{"formula": "wurtzite GaN", "case": "As_N-Cd_Ga complex, in its lowest form at each charge", "xc": "r²SCAN", "remark": "the pair may not be bound; its two charges lie on unlike sites or axes; not checked against measurements", "(0/-) CTL above the VBM [eV]": 1.17, "pressure coefficient of ε(0/-1) − EV [meV/GPa]": 8, "d[EC − ε(0/-1)]/dP [meV/GPa]": 27}
{"formula": "amorphous Si3N4 functionalized with NH2 (4.3/nm²) and NH (4.3/nm²)", "case": "etch step (*N)2SiF2 + HF(g) → (*N)SiF3 + *NH (HF breaking the Si-N back bond, with a neighbouring group of the surface as the proton's relay; once the site has reacted with 1 HF), at the Si that starts bonded to F at 1.59, F at 1.61, N at 1.73 and N at 1.75 Å, whose 1.73 Å bond breaks, 1.16 nm² cell", "xc": "RPBE//r²SCAN+rVV10", "remark": "r2SCAN+rVV10 missed its lab check on barriers; its edge-sharing tetrahedra may be unusually reactive; one patch of a glass that a learned potential made; one site of one small amorphous model; the surface is metastable, as it has a lower form", "ETS (relative to separated reactants) [eV]": 1.84, "back-reaction barrier [eV]": 1.42}
{"formula": "In-Sb bond breaking by acid hydrolysis (H3O⁺, aqueous) in the InCl2(H2O)-SbH2 cluster model of InSb", "case": "3 further explicit waters, etchant at 1 mol/L, hydrolysis", "xc": "ωB97M-V/SMD//B3LYP-D4", "remark": "this method missed its lab check; the metal has fewer neighbors than in many solids, so may react far more easily than its film; the metal may hold too few waters; ωB97M-V's barriers on metals are below measured ones", "log10 of the Eyring rate constant per bond (s⁻¹) at 25 °C and 1 M etchant": -5.2}
{"formula": "wurtzite AlN", "sg": "#186", "case": "Zn_Al-V_N complex, charge +1, spin 1/2, about Cs symmetry, nucleus: Zn with 3 N at 1.95 to 1.97 Å, part of the defect, 3.38 Å from the atom with the most spin", "xc": "HSE", "zinc-67 nuclear quadrupole coupling constant (NQCC) [MHz]": 60.6, "EFG asymmetry parameter η": 0.07, "atomic spin population (Voronoi partitioning) [electrons]": 0.125, "integrated s spin density inside the atomic PAW sphere [electrons]": 0.001, "spin-up minus spin-down p occupation in the atom's PAW sphere [electrons]": 0.021, "d-projected spin magnetization within the atom's PAW sphere [electrons]": 0.008}
{"formula": "dissociation of adsorbed Si3H8 into SiH3SiH2SiH2* and H* on Si-terminated MoSi2(112) (tetragonal phase) bearing 4.0 N(CH3)2 per nm²", "case": "1.24 nm² cell", "xc": "rev-vdW-DF2", "stretched Si-H bond length in the TS geometry (bond breaking) [Å]": 1.99, "absolute value of the transition-state imaginary frequency, frozen slab [cm⁻¹]": 425, "Q_ads^TS (Bader, net) [e]": -0.48, "ZPE correction to Ea,fwd [eV]": -0.08}
{"formula": "amorphous HfOF2", "case": "reaction Hf* + 4 F* + 3 Hacac(g) → Hf vacancy + HfF(acac)3(g) + 3 HF(g) at a top Hf atom (originally bonded to 6 F), 1.39 nm² cell", "xc": "HSE06-D3(BJ)//r²SCAN+rVV10", "remark": "r2SCAN+rVV10 missed its lab check on which materials etch; one site of one small amorphous model", "overall reaction energy per atom removed [eV]": 2.30}
{"formula": "dimer-reconstructed (100) face of Si0.5Ge0.5 with OH bound to each dimer's silicon atom and H to its germanium partner, alternating sides along the row", "case": "etch step (*GeH)(*Si)2Si(OH) + HF(g) + H2O(g) → (*GeH)(*Si)2SiF + H2O(g) + H2O(g) (HF replacing OH, with H2O as the proton's relay), at the Si that starts bonded to O at 1.66, Si at 2.35, Si at 2.36 and Ge at 2.47 Å, whose 1.66 Å bond breaks, 1.22 nm² cell", "xc": "r²SCAN+rVV10", "remark": "this method missed its lab check on barriers; one random arrangement of the alloy; the saddle covers only part of the step", "E(TS) − E(adsorbed reactants) [eV]": 0.63, "ETS (relative to separated reactants) [eV]": -0.76, "ΔE‡_rev (adsorbed products → TS) [eV]": 0.56, "overall Ea (max. rise from any state to a later one, incl. desorption) [eV]": 1.00}
{"formula": "InAl3P4", "sg": "P-43m", "case": "Bi on Al's site, an ordered alloy", "xc": "HSE", "remark": "spin-orbit coupling matters here, and is left out; the host's gap may be too narrow", "(2+/+) CTL above the VBM [eV]": 0.61, "(2+/+) CTL below the CBM [eV]": 1.79, "(+/0) CTL above the VBM [eV]": 1.15, "(+/0) CTL below the CBM [eV]": 1.25}
{"formula": "interstitial H in amorphous Ga-Zn oxide (Ga:Zn = 1:5)", "case": "150-atom sample no. 4", "xc": "DD-PBE0 + transition-state theory with r²SCAN prefactors", "remark": "a learned potential made the glass; the activation energy is too high, to judge by measurements", "lg(D / cm² s⁻¹) at 200 °C, Fermi level at EC, with trapping at charge -1": -15.1}
{"formula": "Ir(111) with a quarter monolayer of O adsorbed at fcc hollows in a (2×2) pattern", "case": "Cl atom (bonded to W, and to Ir of the surface; Cl-W 2.82 Å, Cl-surface Ir 2.34 Å) of intact adsorbed WOCl4, coverage 0.98 per nm²", "xc": "r²SCAN on r²SCAN+rVV10 geometries", "remark": "partly dissociated, with a bond stretched by over 18%; at best metastable, as a reacted form is lower; a bond of the surface opens", "ground-state Bader charge of Cl [e]": -0.44, "Bader atomic charge q(Cl) in the core-hole final state, hole charge counted [e]": 0.03, "core-hole-induced increase in the adsorbate's Bader electron count (overestimates CT)": 0.61}
{"formula": "aqueous conversion of [Cr(C2H6NO)(H2O)4]²⁺ (octahedral, quartet, ligand bound by 1 alcohol O and 1 amine N) to [Cr(C2H7NO)(OH)(H2O)4]²⁺ (octahedral, quartet, ligand bound by 1 alcohol O, protonated at amine N)", "case": "balanced by liquid water; ligand, in any protonation state: ethanolamine", "xc": "r²SCAN-D4/SMD//B3LYP-D4 with no outer waters", "remark": "not checked against measurements", "standard Gibbs energy difference (products − reactants) at 25 °C [kJ/mol]": 4.5}
{"formula": "tetragonal (P42/nmc) ZrO2 with Mg on 6.25% of the cation sites and Nb on 12.5% of the cation sites", "case": "stress-free, one quasi-random Zr26Nb4Mg2O64 cell", "xc": "GGA-PBEsol", "remark": "the same calculation in r2SCAN+rVV10 missed its lab check", "εr^S (static, mean)": 55.6, "lowest principal low-frequency permittivity at constant strain, electronic plus ionic": 20.3, "middle eigenvalue of the static dielectric tensor at fixed strain": 66.1, "ε_max^S (static, largest principal value)": 80.3}
{"formula": "reaction Rh(C2H4)2(Cp)* → Rh(C2H4)2* + (Cp)* on Rh(211) precovered with 7.3 CO per nm²", "case": "1.78 nm² cell", "xc": "harmonic transition-state theory on rev-vdW-DF2", "remark": "this method missed its lab check on clean surfaces' barriers; only an estimate, as no saddle converged; may be too fast, as any rise to the separated fragments isn't counted", "log10 of the reactive sticking coefficient at 300 °C, neglecting site blocking by the layer": 0.0}
{"formula": "rutile GeO2", "sg": "P42/mnm", "case": "Zn on Ge's site, charge -1, spin 1/2, about D2h symmetry, nucleus: Ge with 6 O at 1.87 to 1.91 Å, 5.74 Å from the atom with the most spin, mean of 2 alike", "xc": "HSE", "germanium-73 quadrupole coupling constant (QCC) [MHz]": 18.3, "EFG asymmetry parameter η": 0.85, "atomic spin population (Voronoi partitioning) [electrons]": 0.000}
{"formula": "4H-SiC", "case": "Mg_Si-S_C complex, 4H polytype, charge 0, C3v symmetry, local vibrational mode: the highest of 3, mostly of atoms other than the defect's Mg, 2-fold degenerate", "xc": "RPBE at r²SCAN's lattice", "remark": "may lie within the host's longitudinal optical band", "harmonic frequency [cm⁻¹]": 970}
{"formula": "monoclinic HfO2", "sg": "#14", "case": "W_Hf-Y_Hf complex, charge 0, spin 1/2, about C1 symmetry, nucleus: Y with 7 O at 2.16 to 2.35 Å, part of the defect, 3.31 Å from the atom with the most spin", "xc": "HSE", "remark": "hardly checked against measurements for such a metal; the isotropic part lacks core polarization", "⁸⁹Y isotropic hyperfine coupling constant [MHz]": -4.04, "Y-89 axial HFCC b (A∥ = a_iso + 2b) [MHz]": -0.33}
{"formula": "the gas-phase ion-pair formation e⁻ + LaCl2(OEt) → LaCl2⁺ + OEt⁻ + e⁻", "xc": "B2GP-PLYP-D3(BJ)//ωB97X-D3(BJ)", "remark": "not checked against measurements", "thermodynamic threshold energy at 0 K [eV]": 9.31}
{"formula": "an extra P atom in amorphous Cu50Ta50", "case": "relaxed from the largest voids, mean over sites", "xc": "r²SCAN", "remark": "a learned potential made the glass", "Bader effective charge of P at the easiest hop's saddle, positive for electron loss [e]": -1.09, "QTAIM atomic volume of P at the saddle point of the hop with the smallest migration barrier [Å^3]": 16.0, "atomic magnetic moment of P at the saddle of the minimum-barrier hop [μ_B]": 0, "nearest-neighbour distance of P at the saddle point of the lowest-barrier hop [Å]": 2.18}
{"formula": "pristine TiN(100)", "case": "one impact of a neutral 50 eV Ar atom, incident along the normal, aimed at a point 0.1 Å from the highest atom, which is N, on a line that passes 0.10 Å from N at the top and 0.10 Å from Ti 2.2 Å below the top, slab at 0 K, depths below the host's highest atom, negative above it", "xc": "r²SCAN molecular dynamics", "remark": "one trajectory, not a mean", "E_kin of the projectile at 0.8 fs [eV]": 50.02, "E_kin of the projectile at 5 fs [eV]": 49.86, "E_kin of the projectile at 9.2 fs [eV]": 48.67, "E_kin of the projectile at 13.5 fs [eV]": 42.12, "E_kin of the projectile at 18.4 fs [eV]": 28.53, "E_kin of the projectile at 20.7 fs [eV]": 20.45}
{"formula": "cubic Sc2O3", "sg": "Ia-3", "case": "F migration by the vacancy mechanism, path: the lowest for long-range travel, on O's site, paired with a vacancy of O, charge +1", "xc": "r²SCAN", "remark": "a rival form or path lies close; not checked against measurements", "migration barrier at a hydrostatic volumetric strain of -1.5% [eV]": 2.145, "migration barrier at a hydrostatic volumetric strain of +1.5% [eV]": 2.067, "activation energy for migration in the most favorable orientation, (001) biaxial strain of -2% [eV]": 1.957, "activation energy for migration in the most favorable orientation, (001) biaxial strain of +2% [eV]": 1.900, "migration energy at -1% strain under uniaxial stress along [110], most favorable orientation [eV]": 2.075, "migration energy at +1% strain under uniaxial stress along [110], most favorable orientation [eV]": 2.069}
{"formula": "Si(111), with one OH on each top Si atom", "case": "ordered monolayer of the silanetriol C12H28O3Si (O-H* + R-Si(OH)3 → O-Si(OH)2R* + H2O, R = dodecyl), 3.91 molecules per nm², 2 per cell", "xc": "r²SCAN+rVV10 on rev-vdW-DF2 geometries", "remark": "not checked against measurements; the silanes aren't cross-linked", "average reaction energy per adsorbate (uncoated surface and gas as reference, negative = favourable) [eV]": -1.77}
{"formula": "amorphous ternary oxide containing gallium and zinc in a mole ratio of 1 to 2", "case": "Zn atom (neighbours O at 1.91, 1.95, 1.96 and 2.13 Å; nearest metal Zn at 2.82 Å; 4.65 Å from the defect) at an O vacancy (charge +1; the missing O was bonded to 1 Ga and 2 Zn; nearest metals Ga at 1.6 Å, Zn at 1.9 Å, Zn at 2.1 Å, Ga at 2.9 Å and Zn at 3.4 Å)", "xc": "HSE06 on r²SCAN geometries", "remark": "not checked against measurements; a learned potential made the glass; the isotropic part lacks core polarization; this form is never the stable one in HSE06", "⁶⁷Zn Fermi contact coupling constant [MHz]": 8.8, "principal value of A(⁶⁷Zn) with the smallest magnitude [MHz]": 8.1, "intermediate-magnitude principal component of the zinc-67 hyperfine interaction [MHz]": 8.5, "⁶⁷Zn hyperfine principal value (largest in magnitude) [MHz]": 9.7}
{"formula": "Mg-substituted InSb (F-43m, 3.12% Mg occupancy on the In site, 4.5×10²⁰ cm⁻³)", "case": "periodic array of neutral dopants, at the undoped r2SCAN+rVV10 lattice, no spin-orbit coupling", "xc": "TASK on r²SCAN geometries", "remark": "not checked against measurements", "doping-induced valence band edge shift (aligned at the host cores) [eV]": 0.028, "VBM spectral weight [%]": 99, "Mg character at the top of the valence band [%]": 0.2, "host-core-aligned shift of the conduction band minimum (CBM) with doping [eV]": 0.110, "spectral weight retained by the conduction band edge [%]": 95, "proportion of the CBM wavefunction residing on Mg [%]": 0.3}
{"formula": "C", "sg": "Fd-3m", "case": "Se on C's site, charge -1, spin 1/2, about Cs symmetry, nucleus: C with 4 C at 1.53 to 1.59 Å, 2.7 Å from the atom with the most spin, mean of 2 alike", "xc": "r²SCAN on HSE06 geometries", "remark": "this charge is never the stable one; probably depends on the cell's size; in a test radical the isotropic part was over 25% off the all-electron value", "¹³C Fermi contact term a [MHz]": 69.9, "¹³C anisotropic hyperfine parameter b (A∥ = a + 2b) [MHz]": 0.40}
{"formula": "MgO", "sg": "#225", "case": "Mg-site vanadium, charge +1, 2 unpaired electrons, no free-carrier scattering, 1e20 defects/cm³", "xc": "PBEsol (partly with r²SCAN force constants) + T-matrix and Boltzmann transport", "remark": "the same calculation in r2SCAN missed its lab check on dopants that give free carriers; the defect's scattering is probably a little low; leaves out scattering by the defect's spin or reorientation; sensitive to a small gap between the defect's levels", "kL (T = 300 K, boundary scattering length 20 nm) [W/(m·K)]": 18.2, "kL (T = 300 K, boundary scattering length 100 nm) [W/(m·K)]": 29.2, "kL (T = 300 K, boundary scattering length 1000 nm) [W/(m·K)]": 39.2}
{"formula": "a single Cu adatom on Al(111) with Ge in a quarter of its top layer", "xc": "r²SCAN+rVV10", "remark": "not checked against measurements; the adatom is metastable, as it's lower once it enters or rearranges the surface; the added element's arrangement is assumed", "activation energy for adatom exchange with a surface atom [eV]": 0.113}
{"formula": "alpha-Al2O3", "sg": "R-3c", "case": "Zr on Al's site next to interstitial H, charge -1, spin 1/2, about C1 symmetry, nucleus: Al with 6 O at 1.83 to 1.98 Å, 3.66 Å from the atom with the most spin", "xc": "HSE", "²⁷Al nuclear quadrupole coupling constant (NQCC) [MHz]": -3.17, "EFG asymmetry parameter η": 0.85, "atomic spin population (Voronoi partitioning) [electrons]": 0.002, "integrated s spin density inside the atomic PAW sphere [electrons]": 0.001, "spin-up minus spin-down p occupation in the atom's PAW sphere [electrons]": 0.001}
{"formula": "wurtzite ZnO", "sg": "P63mc", "case": "Cu on Zn's site next to N on O's site, charge -1, C3v symmetry, local vibrational mode: the 2nd highest of 2, degenerate", "xc": "HSE06 at r²SCAN's lattice", "remark": "its lab check passed, but had no case like this; may lie within the host's longitudinal optical band", "harmonic frequency [cm⁻¹]": 643}
{"formula": "reaction Al(N(CH3)2)2* + CuCl* → Al(N(CH3)2)2Cl* + Cu* on Al/Cu-terminated θ-CuAl2(101)", "xc": "RPBE//rev-vdW-DF2", "activation energy Ea (reference: reactants adsorbed separately) [eV]": 0.01}
{"formula": "GaAs", "sg": "#216", "case": "Ga-site Si at the Ga-core Frank partial dislocation of vacancy character, Burgers vector 1/3⟨111⟩, line along ⟨110⟩, fault plane (111), lowest core structure found, one defect per 16.0 Å of line", "xc": "HSE06 on r²SCAN geometries", "remark": "the same calculation in r2SCAN missed its lab check in Si; includes the potential of a charged line, which depends on the cell", "segregation energy to the dislocation for charge state +1, sign chosen so that positive means attraction [eV]": 0.56}
{"formula": "2H-WSe2 (P63/mmc) with O on 1% of the Se sites (3.2×10²⁰ cm⁻³)", "case": "bulk layered crystal, periodic array of neutral dopants, at the undoped r2SCAN+rVV10 lattice, no spin-orbit coupling", "xc": "r²SCAN on r²SCAN+rVV10 geometries", "remark": "not checked against measurements", "computed intrinsic band gap of the host material [eV]": 1.136, "computed doped-supercell band gap (filled to empty bands, sampled k-points) [eV]": 1.132}
{"formula": "surface reaction NiI(ads) → Ni(ads) + I(ads) on Al-terminated NiAl(100)", "xc": "harmonic transition-state theory on r²SCAN+rVV10//rev-vdW-DF2", "remark": "the same calculation in rev-vdW-DF2 missed its lab check on barriers", "log10(kf/s⁻¹) at 200 °C": 8.2, "log10(kf/s⁻¹) at 300 °C": 8.9, "log10(kf/s⁻¹) at 400 °C": 9.4, "log10 of the site-normalized backward rate constant in s⁻¹ at unit coverages, 300 °C": 10.5}